{"compound": "non-crystalline Na2Si2O5", "system": "one He atom, at one cell's bottleneck, in a ring of 2 Na, 5 Si and 7 O atoms, centred 1.22 Å from the nearest atom of the undisturbed glass, closest contact He to O 2.36 Å, at the transition state", "method": "r²SCAN+rVV10", "remark": "a learned potential made the glass; bonds of the glass change", "harmonic wavenumber of the guest with the glass held still (highest mode) [cm-1]": 450, "harmonic wavenumber of the guest with the glass held still (2nd highest mode) [cm-1]": 270}
{"compound": "non-crystalline Ta3N5", "system": "one Ar atom, single-cell bottleneck, center-to-nearest-atom distance 1.65 Å in the pristine glass, closest approach 2.61 Å between Ar and N, evaluated at the transition state", "method": "r²SCAN+rVV10", "remark": "a learned potential made the glass; bonds of the glass change; what the saddle joins is unconfirmed; the barrier is only a lower bound for its path; a lower path may be missing", "harmonic wavenumber of the guest with the glass held still (highest mode) [cm-1]": 270, "harmonic wavenumber of the guest with the glass held still (2nd highest mode) [cm-1]": 220}
{"compound": "amorphous HfAl2O5", "system": "one triplet O2 molecule, at one cell's bottleneck, in a ring of 3 Al, 2 Hf and 5 O atoms, centred 1.55 Å from the nearest atom of the undisturbed glass, closest contact O to Al 2.09 Å, at the transition state", "method": "r²SCAN+rVV10", "remark": "a learned potential made the glass; bonds of the glass change; the search can miss sites where the gas takes an electron or reacts; for the intact gas, which may also react with the glass; the gas is partly an ion, which semilocal DFT favours; the barrier is only a lower bound for its path; a lower path may be missing", "harmonic wavenumber of the guest with the glass held still (highest mode) [cm-1]": 1260, "harmonic wavenumber of the guest with the glass held still (2nd highest mode) [cm-1]": 390, "harmonic wavenumber of the guest with the glass held still (3rd highest mode) [cm-1]": 330, "harmonic wavenumber of the guest with the glass held still (4th highest mode) [cm-1]": 300, "harmonic wavenumber of the guest with the glass held still (5th highest mode) [cm-1]": 250}
{"compound": "non-crystalline ZrSiO4", "system": "one N2 molecule, at one cell's bottleneck, in a ring of 2 Zr, 3 Si and 5 O atoms, centred 1.85 Å from the nearest atom of the undisturbed glass, closest contact N to O 2.26 Å, at the transition state", "method": "r²SCAN+rVV10", "remark": "a learned potential made the glass", "harmonic wavenumber of the guest with the glass held still (highest mode) [cm-1]": 2350, "harmonic wavenumber of the guest with the glass held still (2nd highest mode) [cm-1]": 410, "harmonic wavenumber of the guest with the glass held still (3rd highest mode) [cm-1]": 370, "harmonic wavenumber of the guest with the glass held still (4th highest mode) [cm-1]": 280, "harmonic wavenumber of the guest with the glass held still (5th highest mode) [cm-1]": 220}
{"compound": "non-crystalline As2Se3", "system": "one Ar atom, static, min.-energy site, 1 cell, d(center–nearest atom) = 2.69 Å in pristine glass, min. contact d(Ar···Se) = 3.35 Å", "method": "r²SCAN+rVV10", "remark": "a learned potential made the glass", "harmonic wavenumber of the guest with the glass held still (highest mode) [cm-1]": 120, "harmonic wavenumber of the guest with the glass held still (2nd highest mode) [cm-1]": 80, "harmonic wavenumber of the guest with the glass held still (3rd highest mode) [cm-1]": 70}
{"compound": "amorphous LaAlO3", "system": "one He atom, at one cell's bottleneck, in a ring of 2 Al, 2 La and 4 O atoms, centred 1.79 Å from the nearest atom of the undisturbed glass, closest contact He to O 2.08 Å, at the transition state", "method": "r²SCAN+rVV10", "remark": "a learned potential made the glass", "harmonic wavenumber of the guest with the glass held still (highest mode) [cm-1]": 720, "harmonic wavenumber of the guest with the glass held still (2nd highest mode) [cm-1]": 340}
{"compound": "phosphosilicate glass (P/Si molar ratio 0.125, simulated as Si32P4O74)", "system": "one Cl2 molecule, at one cell's bottleneck, in a ring of 9 Si, 1 P and 10 O atoms, centred 2.17 Å from the nearest atom of the undisturbed glass, closest contact Cl to O 2.72 Å, at the transition state", "method": "r²SCAN+rVV10", "remark": "the glass is a bond-switching model", "harmonic wavenumber of the guest with the glass held still (highest mode) [cm-1]": 550, "harmonic wavenumber of the guest with the glass held still (2nd highest mode) [cm-1]": 220, "harmonic wavenumber of the guest with the glass held still (3rd highest mode) [cm-1]": 160, "harmonic wavenumber of the guest with the glass held still (4th highest mode) [cm-1]": 130, "harmonic wavenumber of the guest with the glass held still (5th highest mode) [cm-1]": 100}
{"compound": "non-crystalline La2Si2O7", "system": "one H2O molecule, static, min.-energy site, 1 cell, d(center–nearest atom) = 1.25 Å in pristine glass, min. contact d(H···O) = 1.49 Å", "method": "r²SCAN+rVV10", "remark": "a learned potential made the glass; bonds of the glass change; for the intact gas, which may also react with the glass; counted from a lower form of the glass", "harmonic wavenumber of the guest with the glass held still (7th highest mode) [cm-1]": 370, "harmonic wavenumber of the guest with the glass held still (8th highest mode) [cm-1]": 330, "harmonic wavenumber of the guest with the glass held still (9th highest mode) [cm-1]": 240}
{"compound": "non-crystalline InGaZnO4", "system": "one Kr atom, single-cell bottleneck, center-to-nearest-atom distance 0.84 Å in the pristine glass, closest approach 2.53 Å between Kr and Zn, evaluated at the transition state", "method": "r²SCAN+rVV10", "remark": "a learned potential made the glass; bonds of the glass change; the gas only turns or shifts at the saddle; one of the path's saddles is unconfirmed, so the barrier may be too low; a lower path may be missing", "harmonic wavenumber of the guest with the glass held still (highest mode) [cm-1]": 200, "harmonic wavenumber of the guest with the glass held still (2nd highest mode) [cm-1]": 140}